r²SCAN-D4/SMD//B3LYP-D4 predicts that aq. H$_2$O$_2$ oxidation of SiH$_2$(GeH$_3$)-GeH$_3$ (Si-Ge bond, SiGe cluster model) (+2 explicit H2O, 1 M etchant, 1-step oxidation, alternative to the lowest route found) (remark: this method missed its lab check; ωB97M-V's barriers for Ge and SiGe are far above those from measured etch rates) has a ΔG‡(25 °C, largest rise from reactants or any earlier minimum) of 91.8 kJ/mol.
PBE0-D3(BJ)/SMD//B3LYP-D4 gives the aqueous cleavage of the Ge-Ge bond of Ge(OH)F2-GeH3 (a cluster model of germanium) by OH⁻ (3 further explicit waters, etchant at 1 mol/L, associative path) (remark: this method missed its lab check; ωB97M-V's barriers for Ge and SiGe are far above those from measured etch rates) a ΔG‡(25 °C, largest rise from reactants or any earlier minimum) of 120.6 kJ/mol and a log10 of the per-bond transition state theory rate in s⁻¹ at 25 °C in 1 M etchant of -8.3.
ωB97M-V/C-PCM//B3LYP-D4 gives the Si etch reaction in which HF$_2$⁻(aq) accompanied by NH$_4$⁺(aq) cleaves the Si-Si bond of the model cluster SiH$_2$(OH)-SiH$_3$ (associative mechanism, 3 additional explicit waters, preformed etchant complex at 1 mol/L) (remark: this method missed its lab check; rough, as its top isn't a saddle) a ΔG‡(25 °C, largest rise from reactants or any earlier minimum) of 79.5 kJ/mol and a log10 of the reaction rate per bond in 1/s from the Eyring equation at 25 °C with the preassociated etchant complex at 1 M of -1.1.
ωB97M-V/C-PCM//B3LYP-D4 gives the aqueous cleavage of the Si-C bond of Si(OH)3-CH2F (a cluster model of a low-k film, as made or after a plasma) by HF (3 further explicit waters, etchant at 1 mol/L, associative path) (remark: this method missed its lab check) a ΔG‡(25 °C, largest rise from reactants or any earlier minimum) of 150.2 kJ/mol and a log10 of the per-bond transition state theory rate in s⁻¹ at 25 °C in 1 M etchant of -13.5.